First-principles data

With r²SCAN on HSE06 geometries, we obtain for Nb on Zr's site next to a vacancy of O in monoclinic ZrO2 (space group P21/c) (charge +2, spin 1/2, on the O site with 3 Zr at a mean 2.09 Å, about C1 symmetry, nucleus: Zr with 6 O at 2.04 to 2.24 Å, 3.57 Å from the atom with the most spin) (remark: hardly checked against measurements for such a metal; the isotropic part is numerically unsure by about 3 MHz; the isotropic part lacks core polarization; in a test radical the isotropic part was over 25% off the all-electron value) an isotropic component of the ⁹¹Zr hyperfine tensor of 7.38 MHz.